gaseous ZrI2, name: zirconium diiodide by CCSD(T)//ωB97X-D3(BJ) -> first vertical ionization energy 7.34 eV
isolated GaN(10-10) slab of 6 cation planes built from the P6_3mc wurtzite phase, cell: 2×1, cell area: 33 Å², HF uptake: 2 per face per cell by one-shot HSE06 on r²SCAN+rVV10 orbitals and geometries (remark: not checked against measurements; sensitive to the arrangement of H; the k-mesh can miss a band edge) -> mean IE of the two faces 8.59 eV, electron affinity χ (two-surface average) 5.08 eV, computed E_gap (counting any surface states) 3.50 eV
the reaction MoH(NH3)Cp2* → MoHCp2* + NH3* on Mo/N-terminated β-Mo2N(001) by harmonic transition-state theory on rev-vdW-DF2 (remark: this method missed its lab check on barriers) -> log10 of the forward rate coefficient in s⁻¹ at 200 °C 7.8, log10 of the forward rate coefficient in s⁻¹ at 300 °C 8.9, log10 of the forward rate coefficient in s⁻¹ at 400 °C 9.6
amorphous HfO2 surface with an OH density of 6.7 nm⁻², tetrakis(dimethylamido)hafnium adsorbed on a full inhibitor layer of CF3COOH (bound by CF3COOH + OH* → C2O2F3* + H2O; 4.2 per nm²), less one molecule per cell,, 10 Pa gas pressure, 1.19 nm² cell by transition-state theory on r²SCAN+rVV10 (remark: not checked against measurements; one patch of a glass that a learned potential made; with estimated vibrations) -> log10 of the equilibrium fractional coverage by the intact molecule at 250 °C, ignoring reactions -6.9
Mo_Si defect 0.3 Å beneath the Ni/Si-terminated (111) surface of NiSi, molybdenum atom shifts off its nominal site on relaxing, crystal axes b < a < c by BEEF-vdW on rescaled rev-vdW-DF2 geometries (remark: the same calculation in rev-vdW-DF2 missed its lab check on pure metals) -> Mo_Si defect formation energy with chemical potentials from solid Mo and solid Si 1.93 eV, energy of the impurity at this site relative to the same kind of site 4.9 Å deep (negative means more stable here) -0.53 eV
wurtzite CdS in P63mc, no. 186, Ti interstitial (Ti_i) by DD-RSH-CAM (remark: a lower state may be missing; this method missed its lab check on levels) -> photoluminescence linewidth at 300 K for recombination of a conduction-band electron with the defect in charge state +3 0.39 eV
pseudomorphic Al0.5Ga0.5N/GaN(0001), N atom (bonded to 2 Al at 1.91 Å and 2 Ga at 1.96 to 1.97 Å; 6.1 Å into the Al0.5Ga0.5N from the interface at the Ga face (0001) of GaN) in a stack by r²SCAN ΔSCF on HSE06 geometries (remark: atoms' shifts narrowly missed their lab check; one small model of the interface; the alloy is an ordered stand-in; includes this model's interface dipole) -> core-level shift (CLS) of N 1s from its mean binding energy at interior sites of the GaN -0.05 eV
amorphous In-Ga oxide (In:Ga = 1:2), In atom (with a share of the trapped electrons; neighbours O at 2.13, 2.23, 2.32 and 2.64 Å; nearest metal In at 2.88 Å; 2.04 Å from the defect) at an O vacancy holding one H (charge -1; as H on metal; the missing O was bonded to 4 In; nearest metals In at 2.0 Å, In at 2.1 Å, In at 2.2 Å, In at 2.8 Å and Ga at 3.3 Å) by r²SCAN ΔSCF (remark: not checked against measurements; a learned potential made the glass; metals trap two of the electrons, and in HSE06 such forms are almost never as stable as charge +1; without the cell's charged background, about 0.2 eV higher per unit of positive charge) -> E_B(In 3d) − ⟨E_B(In 3d, defect-free film)⟩ -0.04 eV
amorphous In-Ga-Zn-O (In:Ga:Zn = 1:1:2), Zn atom (bonded to 4 O; to 3 O without the defect; 3.60 Å from the defect) at interstitial H (charge -1; as H on metal; nearest metals Ga at 1.6 Å, Zn at 2.1 Å, Zn at 3.0 Å, In at 3.2 Å and Zn at 3.3 Å) by HSE06 on r²SCAN geometries (remark: such values missed their lab check; a learned potential made the glass; usually not the lowest form at this charge; includes a lasting rearrangement of the glass; the sign means little, as η is near 1) -> ⁶⁷Zn quadrupolar coupling constant C_Q 23.1 MHz
AlHCl(ads) → AlH(ads) + Cl(ads) on RhAl(110) with mixed Al/Rh termination by harmonic transition-state theory on optB88-vdW//rev-vdW-DF2 (remark: the same calculation in rev-vdW-DF2 missed its lab check on barriers; a bond is so stretched that an adsorbate may be little more than its pieces) -> log10 of the forward rate coefficient in s⁻¹ at 200 °C 4.4, log10 of the forward rate coefficient in s⁻¹ at 300 °C 5.8, log10 of the forward rate coefficient in s⁻¹ at 400 °C 6.8
dissociation of adsorbed CHCHC(O)CCHC into adsorbed CCHC(O)CCHC and H on Mo(110) by RPBE//rev-vdW-DF2 (remark: not checked against measurements) -> ΔE_r (each adsorbed species calculated separately) -0.32 eV
amorphous In-Ga-Zn-O (In:Ga:Zn = 2:1:3), O atom (bonded to 3 In and 1 Zn; to 2 In and 2 Zn without the defect; 2.79 Å from the defect) at an O vacancy holding one H (charge -1; as H on metal; the missing O was bonded to 1 In, 2 Ga and 1 Zn; nearest metals Ga at 1.3 Å, In at 1.7 Å, Zn at 2.7 Å, Ga at 3.1 Å and Zn at 3.3 Å) by DFT (r2SCAN) (remark: such values missed their lab check; a learned potential made the glass; metals trap two of the electrons, and in HSE06 such forms are almost never as stable as charge +1) -> ¹⁷O quadrupole coupling C_Q (eQV_zz/h) 2.58 MHz, η (EFG) 0.49
aqueous cleavage of the Si-O bond of Si(OH)3-OPO(OH)2 (a cluster model of phosphosilicate glass) by F⁻, 3 extra explicit H2O, [etchant] = 1 M, associative pathway by PBE0-D3(BJ)/SMD//B3LYP-D4 (remark: this method missed its lab check; the change with temperature is unreliable) -> log₁₀(k_TST/s⁻¹) per bond (80 °C, [etchant] = 1 M) 7.6
one Y atom on free-standing monolayer 1H-MoS2 with two S vacancies, one in each face and as close as they can be, where it lands, in a periodic sheet of 79 atoms by r²SCAN+rVV10 -> ε_HOMO relative to E_vac on the atom's side -4.91 eV, E_LUMO vs. vacuum level on the side with the atom -4.29 eV
TiN in Fm-3m, no. 225, B substituting for N at the cation-centred (111) coherent twin boundary by DFT (r2SCAN) -> Q_Bader(B), site nearest the fault plane -1.75 e, nearest-neighbor distance of B on the site nearest the fault plane 2.113 Å, Bader charge of B far from the fault -1.79 e, nearest-neighbor distance of B far from the fault 2.124 Å, defect relaxation volume away from the fault, in the bulk-like region 3.1 Å³
B_Ru in Ru(0001) (site depth 2.1 Å) by r²SCAN+rVV10 on rescaled rev-vdW-DF2 geometries (remark: the same calculation in rev-vdW-DF2 missed its lab check on pure metals) -> B-on-Ru defect formation energy E_f (chemical potentials: gas-phase BH3 − 3/2 H2 for B, elemental solid for Ru) 0.68 eV, energy of the impurity at this site relative to the same kind of site 4.2 Å deep (negative means more stable here) -0.41 eV